Simulation summary

Task: estimate the r²SCAN result for a Ga atom (bonded to 4 O; 3.49 Å from the defect) at an O vacancy holding one H (charge +1; as H on metal; the missing O was bonded to 2 Ga and 2 Zn; nearest metals Ga at 1.8 Å, Ga at 2.3 Å, Zn at 2.3 Å, Zn at 2.5 Å and Zn at 3.2 Å) in amorphous In-Ga-Zn oxide (In:Ga:Zn = 1:3:6) (remark: such values missed their lab check; a learned potential made the glass).
Answer: C_Q(⁷¹Ga) -16.4 MHz and EFG asymmetry parameter η 0.54

Task: estimate the r2SCAN+rVV10//rev-vdW-DF2 result for MoF2(a) → MoF(a) + F(a) on the Mo(110) surface with a preadsorbed iodine density of 6.2 atoms/nm² (surface cell area 1.12 nm²) (remark: the same calculation in rev-vdW-DF2 missed its lab check on clean surfaces' barriers; the saddle has no imaginary mode on a rigid slab).
Answer: forward barrier E_a,fwd, referenced to the adsorbed reactant 0.48 eV, E_a of the reverse step, with the products adsorbed apart as the reference 0.62 eV and change in transition-state energy from the clean surface, with both energies relative to the gas 0.94 eV

Q: What does HSE give for an In substitutional neighboring C in an interstitial position (In_Si–C_i) in diamond cubic elemental silicon (charge 0, spin 1/2, about Cs symmetry, nucleus: In with 5 Si at 2.54 to 3.02 Å, part of the defect, 3.92 Å from the atom with the most spin) (remark: sensitive to the k-mesh; rough, as it's sensitive to the k-mesh; the isotropic part lacks core polarization)?
A: The A_iso(¹¹⁵In) is -3.04 MHz and the anisotropic ¹¹⁵In hyperfine interaction constant b (A∥ = a + 2b) is 0.70 MHz.

Q: What does B2GP-PLYP-D3(BJ)//ωB97X-D3(BJ) give for the gas-phase ion-pair formation e⁻ + CoCl2(NMe3) → CoCl(NMe3)⁺ + Cl⁻ + e⁻ (remark: not checked against measurements)?
A: The thermodynamic threshold energy at 0 K is 7.14 eV.

Q: What does B2GP-PLYP-D3(BJ)//ωB97X-D3(BJ) give for F⁺ fragment ion production via e⁻ + SnFBr2 → SnBr2 + F⁺ + 2e⁻ in the gas phase (remark: not checked against measurements)?
A: The thermodynamic threshold energy at 0 K is 20.25 eV.

Task: estimate the transition-state theory on optB88-vdW//r2SCAN+rVV10 result for MoOCl4 adsorbed on a full inhibitor layer of bis(dimethylamino)dimethylsilane (bound by SiMe2(NMe2)2 → SiC4H12N* + C2H6N*; 1.1 per nm²), less one molecule per cell, on TiN (100), bare (1.78 nm² supercell) (remark: not checked against measurements; its electronic state is in doubt; with estimated vibrations).
Answer: k_B T² d ln k_des/dT for molecular desorption at 400 °C 5.70 eV, log10(k_des/s⁻¹) for molecular desorption at 250 °C -36.0, log10(k_des/s⁻¹) for molecular desorption at 400 °C -23.8 and log10(k_des/s⁻¹) for molecular desorption at 550 °C -16.0

Task: estimate the HSE06-D3//r2SCAN+rVV10 result for N,N'-dimethyl-2,4-pentanediimine (enamine) adsorbed on hydroxylated α-Al2O3(0001), with 15.3 bridging OH per nm² (intact molecule, surface coverage 0.73 nm^-2) (remark: not checked against measurements).
Answer: adsorption energy, defined as E(adsorbate/surface) − E(surface) − E(free adsorbate) -1.17 eV

Task: estimate the HSE result for Sr on Ge's site in zinc-blende GeSi [F-43m] (remark: a further charge may be stable).
Answer: highest stable charge q 0.00 e

Q: What does r2SCAN+rVV10//rev-vdW-DF2 give for the reaction AlCpCl* → AlCl* + (Cp)* on Al/Rh-terminated RhAl(110) (remark: this method puts whole depositions too far uphill)?
A: The Δ_rE for separately adsorbed species is 0.16 eV.

Q: What does HISS give for interstitial H in amorphous In-Ga oxide (In:Ga = 2:1) (180-atom sample no. 6, Fermi level at the conduction band minimum, against ½H2) (remark: a learned potential made the glass; the activation energy is too high, to judge by measurements)?
A: The formation energy of the most stable site plus percolation barrier for migration, charge +1 is 0.52 eV.

Task: estimate the r2SCAN+rVV10 on r2SCAN geometries result for the recoil ejection of Cl from the surface of surface obtained by adding 8.4 Cl atoms per nm² to bare Cu(110) (PKA: outermost Cl with 2 Cl–Cu bonds to the surface, direction: outward normal, cell: 0.72 nm², temperature: 0 K) (remark: the same calculation in r2SCAN missed its lab check on differences between elements' cohesive energies).
Answer: energy to remove a neutral Cl atom to infinity without relaxation 3.70 eV

Task: estimate the rev-vdW-DF2//r2SCAN+rVV10 result for the reaction Ru(tmm)(CO)3 → Ru(tmm)(CO)2* + CO (Ru(tmm)(CO)3 = tricarbonyl(trimethylenemethane)ruthenium) at a full inhibitor layer of (dimethylamino)trimethylsilane (bound by SiMe3(NMe2) + H* → SiC3H9* + C2H7N; 2.8 per nm²), less one molecule per cell, on amorphous SiO2 with 4.1 OH per nm² (1.45 nm² cell) (remark: not checked against measurements; one patch of a glass that a learned potential made; the slab has a lower form).
Answer: E_TS relative to the separated reactants 1.37 eV, reaction barrier from the adsorbed state 1.89 eV, transition-state energy difference between the inhibited and uninhibited surfaces (inhibited − uninhibited, each at its best site) 0.28 eV, ΔE_rxn (separated reactants → adsorbed products) 0.97 eV and ΔE, separated reactants → separated products 1.19 eV

Q: What does rev-vdW-DF2 give for the reaction Ru(CH3)Cp(CO)2(g) + 16 O3(g) → Ru(s) + 6 CO2(g) + 2 CO(g) + 16 O2(g) + 4 H2O(g) (remark: this method missed its lab check, putting depositions too far uphill)?
A: The reaction energy from total electronic energies is -52.95 eV, the Gibbs free energy change at 200 °C for gaseous reactants and products each at 1 bar is -60.27 eV, the Gibbs free energy change at 300 °C for gaseous reactants and products each at 1 bar is -61.83 eV and the Gibbs free energy change at 400 °C for gaseous reactants and products each at 1 bar is -63.36 eV.

Q: What does transition-state theory on optB88-vdW//r2SCAN+rVV10 give for tetrakis(dimethylamido)hafnium adsorbed on a full inhibitor layer of isopropanol (bound by iPrOH → C3H7O* + ½ H2; 4.0 per nm²) on bare W(110) slab (cell footprint 1.48 nm², gas pressure set to 10 Pa) (remark: not checked against measurements; with estimated vibrations)?
A: The log10 θ_eq of the intact molecule at 250 °C, neglecting reactions is -7.5.

Q: What does ωB97M-V//ωB97X-D3(BJ) give for the gas-phase DEA reaction Si2HCl5 + e⁻ → SiHCl2SiCl2 + Cl⁻ (parent molecule: pentachlorodisilane) (remark: not checked against measurements)?
A: The thermodynamic threshold energy at 0 K is 1.05 eV.

Q: What does rev-vdW-DF2//r2SCAN+rVV10 give for an inhibitor layer of butanethiol (bound by BuSH → C4H9S* + H*) on bare amorphous HfO2 substrate (1.19 nm² supercell) (remark: r2SCAN+rVV10 missed its lab check on layers' densities and losses; one more molecule would fit; one patch of a glass that a learned potential made)?
A: The reaction energy per additional molecule on increasing the coverage from 0 to 0.8 nm⁻² is -1.95 eV and the reaction energy per additional molecule on increasing the coverage from 0.8 to 1.7 nm⁻² is -1.49 eV.